Calculated properties

At the B3LYP-D4/C-PCM level, the aqueous cleavage of the Ga-O bond of Ga(OH)2(H2O)-OGa(OH)2(H2O) (a cluster model of Ga2O3) by Cl⁻ (3 further explicit waters, etchant at 1 mol/L, a path on which the metal first binds the new group) (remark: this method missed its lab check; the metal has fewer neighbors than in many solids, so may react far more easily than its film; the metal may hold too few waters; ωB97M-V's barriers on metals are below measured ones; forms with a further bridge, which can be much lower, were left out) shows a Gibbs energy rise at 25 °C (between the two points that set ωB97M-V's barrier) of 30.5 kJ/mol. According to transition-state theory on optB88-vdW//r²SCAN+rVV10, tetrakis(dimethylamido)molybdenum adsorbed on a full inhibitor layer of acetylacetone (enol) (bound by Hacac → C5H7O2* + ½ H2; 2.7 per nm²) on bare W(110) (1.48 nm² cell, gas at 10 Pa) (remark: not checked against measurements; with estimated vibrations) has a log10 of the equilibrium fractional coverage by the intact molecule, ignoring reactions (250 °C) of -7.0. According to B2GP-PLYP-D3(BJ)//ωB97X-D3(BJ), the gas-phase ion-pair formation e⁻ + GaCl2(NHtBu) → GaCl(NHtBu)⁺ + Cl⁻ + e⁻ (remark: not checked against measurements) has a thermochemical threshold energy at 0 K of 7.69 eV. At the transition-state theory on rev-vdW-DF2//r²SCAN+rVV10 level, the reaction O-H* + Ru(tmm)(CO)3 → O-Ru(CO)3(tmm·H)* (Ru(tmm)(CO)3 = tricarbonyl(trimethylenemethane)ruthenium) at a full inhibitor layer of trimethoxy(propyl)silane (bound by Si(nPr)(OMe)3 + H* → SiC5H13O2* + CH4O; 2.5 per nm²), less one molecule per cell, on a-HfO2 with a surface OH coverage of 6.7 per nm² (surface cell area 1.19 nm², p = 10 Pa) (remark: not checked against measurements; one patch of a glass that a learned potential made; other bonds change too; with estimated vibrations) shows a log10 of the reverse rate constant in s⁻¹ (250 °C) of -1.5. At the ωB97M-V//ωB97X-D3(BJ) level, the gas-phase dissociative electron attachment e⁻ + Ga(OMe) → Ga + OCH3⁻ (remark: not checked against measurements) shows a thermochemical threshold energy at 0 K of 2.55 eV. According to HSE06 on r²SCAN geometries, an O atom (bonded to 1 In and 2 Zn; 2.72 Å from the defect) at an O vacancy holding one H (charge +1; as H on metal; the missing O was bonded to 2 Ga and 1 Zn; nearest metals Zn at 2.0 Å, Ga at 2.5 Å, Ga at 3.3 Å, In at 3.6 Å and In at 3.7 Å) in low-density amorphous structure of InGaZnO4 at 4.75 grams per cubic centimetre (remark: such values missed their lab check; a learned potential made the glass; includes a lasting rearrangement of the glass) has a quadrupole coupling C_Q of ¹⁷O of 5.69 MHz. At the ωB97M-V/SMD//B3LYP-D4 with 12 explicit outer waters level, the [Ce(NH3)(H2O)8]³⁺ complex in water (tricapped trigonal prismatic, doublet) shows a total intrinsic atomic orbital charge on the outer waters of 0.75 e. According to RPBE//r²SCAN+rVV10, the reaction Al* + 3 F* + 3 Zn(C2H5)2(g) → Al(C2H5)3(g) + 3 ZnF(C2H5)(g) at the added Al atom (originally bonded to 5 F) on α-AlF3 (01-12) surface with one additional AlF3 unit on it (1.92 nm² surface cell) (remark: r2SCAN+rVV10 missed its lab check on which materials etch) has an overall reaction energy per atom removed of 3.96 eV. According to ωB97X-D3(BJ), gaseous Ru(chd)(CO)⁻ (doublet, anion of: carbonyl(1,3-cyclohexadiene)ruthenium) has a Hirshfeld charge on the Ru atom of 0.11 e, a Hirshfeld charge on the 1,3-cyclohexadiene ligand of -0.69 e, a Hirshfeld charge on the carbonyl ligand of -0.41 e, a Hirshfeld spin population on the Ru atom of 0.74, a Hirshfeld spin population on the 1,3-cyclohexadiene ligand of 0.11 and a Hirshfeld spin population on the carbonyl ligand of 0.15. At the r²SCAN+rVV10 level, cluster of 6 Co atoms on Co(0001) (lowest-energy structure found, unreacted with the surface) (remark: this method missed its lab check; a larger cell may hold a lower, longer shape) shows a binding energy per atom against isolated adatoms (positive if bound) of 0.36 eV, an energy to detach one atom as an isolated adatom of 0.60 eV, a binding energy per atom against free atoms (positive if bound) of 4.32 eV, an energy to split into adsorbed clusters of 4 and 2 atoms of 1.02 eV and an energy to split into adsorbed clusters of 3 and 3 atoms of 0.91 eV. At the a collision-limit estimate on CCSD(T)//PBE0-D3(BJ) with Lindemann falloff level, the gas-phase reaction NO → N + O (remark: not checked against measurements) shows a log10 of an upper bound on the rate constant in s⁻¹ (300 °C, in 100 Pa of N2) of -48.4. At the r²SCAN+rVV10 level, the reaction AlH3(NMe3) → AlH2(NMe3)* + H* (AlH3(NMe3) = trihydrido(trimethylamine)aluminium) on bare Ru(0001) (1.01 nm² cell) shows a Bader charge of the reacting Ru atom at the transition state of -0.49 e, a Bader charge of the reacting Al atom at the transition state of 2.20 e and a Bader charge of the reacting H atom at the transition state of -0.25 e. According to HSE06 ΔSCF, an Al atom (bonded to 5 O at 1.80 to 1.90 Å; 4.0 Å into the amorphous Al2O3 from the interface) in a stack of HfO2 (orthorhombic, (100) orientation) on Al2O3 (amorphous) (remark: atoms' shifts narrowly missed their lab check; one small model of the interface; the frozen core made Al's shifts 12% off in test molecules) has a core-level Al 2p binding-energy shift (relative to the mean line inside the amorphous Al2O3) of -0.29 eV. According to r²SCAN+rVV10//rev-vdW-DF2, the reaction MoO(acac)2* → Mo(acac)2* + O* on Mo(110) (acac: acetylacetonate) (remark: this method puts whole depositions too far uphill) has a reaction energy (each species adsorbed separately) of -0.97 eV. According to r2SCAN, an O atom (bonded to 4 In; 3.02 Å from the defect) at an O vacancy holding one H (charge +1; as H on metal; the missing O was bonded to 3 In; nearest metals In at 1.6 Å, In at 2.2 Å, In at 2.4 Å, In at 3.1 Å and In at 3.8 Å) in In2O3 (amorphous) (remark: such values missed their lab check; a learned potential made the glass; includes a lasting rearrangement of the glass) has a quadrupole coupling C_Q of ¹⁷O of 2.07 MHz and a field-gradient asymmetry η of 0.57. At the CCSD(T)//PBE0-D3(BJ) level, the gas-phase reaction GaEt3 + NH3 → GaEt2(NH2) + C2H6 (remark: not checked against measurements; the barrier from the reactants' complex may be much higher) shows an activation enthalpy at 298 K (one step, from separated reactants) of 68.1 kJ/mol.